Task: estimate the DFT (r2SCAN) result for Ti segregated at the Σ5 (310)[001] symmetric tilt grain boundary in fcc Rh (substituting on the most open Rh site, one solute atom per 0.91 nm²) (remark: this method missed its lab check).
Answer: segregation energy ΔE$_{seg}$ from a bulk Rh substitutional site (negative if bound) 0.08 eV